Calculated properties

When the (0 0 1) facet of Ge1 Si1 (space group Pmma, no. 51) (11.2 Å film with H-terminated surfaces) is calculated with HSE06@PBE, the computed band gap is 1.78 eV. As measured, Si0.5Ge0.5 (alloy, amorphous) has an optical gap of 1.43 eV (film, hydrogenated a-Si,Ge:H, about 50 at.% Ge, magnetron sputtered, Tauc plot).
When the (10-10) facet of hcp Cd (10.2 Å thick) is calculated with DFT-PBEsol, the computed band gap is 0.00 eV. Experimentally, bulk Cd (P63/mmc) has a band gap of 0 eV (a metal, no gap).
When the (1 0 0) facet of D022 NbAl3 (3.8 Å thick) is calculated with rVV10+SOC, the computed band gap is 0.00 eV. Measurements on bulk NbAl3 (tI8 (Al3Ti type), I4/mmm) find a band gap of 0 eV (a metal, no gap).
We ran DFT-HSE06 on Hf1 O8 Ti3 (space group Amm2, no. 38) and found that its computed band gap is 4.47 eV.